RPBE on rescaled r2SCAN geometries run on Ir (Fm-3m), pair of carbon and hydrogen interstitials, 108-site supercell (remark: not checked against measurements) finished: E_bind for the most energetically favourable geometry found (positive if bound) = -0.018 eV